Compound; Symmetry; System; Functional; Remark; Result
Mg2Hg; Pnma; r2SCAN structure, axes b < a < c; PBEsol + Boltzmann transport with a constant relaxation time; "the same calculation in r2SCAN missed its lab check on Hall coefficients for a constant mean free path; the mean Hall coefficient's sign depends on the scattering that is assumed"; "ordinary RH (B ∥ a, B → 0, 295 K) 1.71 ×10⁻¹⁰ m³/C; ordinary RH (B ∥ b, B → 0, 295 K) -0.218 ×10⁻¹⁰ m³/C; normal Hall coefficient at 295 K in a weak magnetic field parallel to c (negative for n-type conduction) 1.93 ×10⁻¹⁰ m³/C; 295 K ordinary Hall coeff. (low field, avg. over directions, − for electrons, + for holes) 1.14 ×10⁻¹⁰ m³/C"
Si vacancy on the Pd/Si-terminated (11-21) surface of Fe2P-type Pd2Si; -; top atoms shifted to the lowest form found in the cut's own cell; PBEsol + transition-state theory with r²SCAN vibrations; "the same calculation in r2SCAN missed its lab check on pure metals' adatoms; the vibrations may not be converged with the k-points; may depend on the cell's size; may not be converged with the cell's size; the crystal distorts easily, so it may depend on the cell; may be far off, as the crystal is nearly unstable"; "log10 D_defect (cm²/s) at 300 °C, ⊥ [11-2] -16.7; log10 of the surface diffusion coefficient for mass transport times layer thickness, δD_s in cm³/s, at 100 °C across [11-2] for the stoichiometric crystal -45.7; log10 of the surface diffusion coefficient for mass transport times layer thickness, δD_s in cm³/s, at 300 °C across [11-2] for the stoichiometric crystal -32.9; log10 of the surface diffusion coefficient for mass transport times layer thickness, δD_s in cm³/s, at 400 °C across [11-2] for the stoichiometric crystal -29.4"